Computed values

Within G₀W₀@HSE06, tetragonal sodium palladium hydride Na2PdH4 (#139) (start: HSE06) is found to have a least direct gap by G0W0 from HSE06 of 4.70 eV and an excess of the least direct gap over the band gap by G0W0 from HSE06 of 0.00 eV.